Simulation summary

With r2SCAN+rVV10, we obtain for Sr2NI (R-3m) a density of 4.94 g/cm³ and a cohesive energy of 3.88 eV/atom.

Calculations on rubidium nickel bromide (Rb2NiBr6) (Fm-3m) with DFT-HSE06 yield a theoretical least direct gap of 0.89 eV.

Calculations on cesium copper cadmium sulfide (CsCuCdS2) (Cmme) with r2SCAN+rVV10 yield a shear modulus of 12 GPa and a Young's modulus of 31 GPa.

Calculations on barium iron oxide (Ba4Fe4O11) (Amm2) with DFT-r2SCAN yield a largest atomic moment of 3.61 μB, a magnetisation of 0.00 T and a lead of parallel spins over the best other order of -135 meV per magnetic atom.